With HSE12, we obtain for ordered Ba2.5Sr0.5LaSn4 (I4/mmm) a mean density of states in a window of roughly ±0.4 eV centred on E_F of 0.408 states/eV per atom. With TM, we obtain for C4N5Se3 (P-1) (at 4.5 GPa) a mean density of states in a window of roughly ±0.4 eV centred on E_F of 0.155 states/eV per atom. Calculations on Ti4InAs3 (P63/mmc) ((11-20) in-plane biaxial strain of +3%, no out-of-plane cell relaxation) with r²SCAN yield a mean density of states in a window of roughly ±0.4 eV centred on E_F of 0.700 states/eV per atom, an energy relative to the unstrained structure of 22.64 meV per atom and a mean in-plane normal stress in the tension-positive convention of 6.450 GPa. Calculations on Ta5NbMo6 (Immm) ((100) in-plane biaxial strain of -4.5%, no out-of-plane cell relaxation) with r²SCAN yield a mean density of states in a window of roughly ±0.4 eV centred on E_F of 0.581 states/eV per atom, an energy relative to the unstrained structure of 129.0 meV per atom and a mean in-plane normal stress in the tension-positive convention of -30.54 GPa. Calculations on BaTa4C6 (P4/mmm) (uniaxial strain ∥ [110]: +1%) with SG4 yield a mean density of states in a window of roughly ±0.4 eV centred on E_F of 0.553 states/eV per atom, an energy relative to the unstrained structure of 0.406 meV per atom and an axial stress under uniaxial loading (tensile positive) of 0.914 GPa. With GGA-PBEsol, we obtain for RhSn4 (P3121) (ε_biax = +1% in the (11-20) plane) a mean density of states in a window of roughly ±0.4 eV centred on E_F of 0.342 states/eV per atom, an energy relative to the unstrained structure of 1.963 meV per atom and a mean in-plane normal stress in the tension-positive convention of 1.363 GPa. Calculations on Co6NiPd (Pm) (Pm chemical order, 67% hetero-pairs) with GGA-PBEsol yield a mean density of states in a window of roughly ±0.4 eV centred on E_F of 0.986 states/eV per atom, a DOS spin polarization near E_F of -59.78 %, a highest spin magnetic moment among all atomic sites of 1.748 μB and an energy relative to the Pmm2 ordering of -2.367 meV per atom. Calculations on ordered SnSi2.5Ge1.5C2 (R3m) (at 0.5 GPa) with r2SCAN+rVV10 yield a mean density of states in a window of roughly ±0.4 eV centred on E_F of 0.172 states/eV per atom.